DFT results

We ran r2SCAN on TiMo2Sn [P4/nmm] and found that its net moment is 0.00 μB/atom.
We ran r2SCAN+rVV10 on In3Mg6Te14Zn4 [P-3m1] and found that its net moment is 0.00 μB/atom.
We ran PBEsol on AuGe6Pt5Ti5Y [Pmm2] and found that its net moment is 0.00 μB/atom.
When Ac2GaO6Sc [R-3] is calculated with r2SCAN, the net moment is 0.00 μB/atom.
When CaGa2Sb2 [R-3m] is calculated with r2SCAN+rVV10, the net moment is 0.00 μB/atom.
We ran HSE06+D3 on Ag2GaInTe4 [I-4] and found that its net moment is 0.00 μB/atom.
We ran r2SCAN+rVV10 on Br8CdMgSb4Si [Cm] and found that its net moment is 0.00 μB/atom.
When Sr2LaV2O7 [P4bm] is calculated with r2SCAN, the net moment is 0.01 μB/atom.
When RuSi [Pnma] is calculated with r2SCAN, the net moment is 0.00 μB/atom.
When Cu2HfK2Te4 [C2/m] is calculated with r2SCAN, the net moment is 0.00 μB/atom.
We ran r2SCANh on Lu12AuTa3O26(O2) [P2] and found that its net moment is 0.00 μB/atom.
We ran HSE06 on LaLi2O4Sc [I-42m] and found that its net moment is 0.00 μB/atom.
When As7In8RbTe2 [P-4m2] is calculated with r2SCAN, the net moment is 0.00 μB/atom.
When Ni5Pt3 [Cmmm] is calculated with r2SCAN, the net moment is 0.69 μB/atom.
We ran r2SCAN on BaC2 [P3_121] and found that its net moment is 0.00 μB/atom.
When Al4BiSb3 [I-42m] is calculated with r2SCAN, the net moment is 0.00 μB/atom.